Formula & Space group & System & Theory & EA [eV] \\
\hline
KCrS2 (potassium chromium disulfide) & #164 & (10-10)-oriented surface, t_film = 12.4 Å & r2SCAN+SOC & 3.11 \\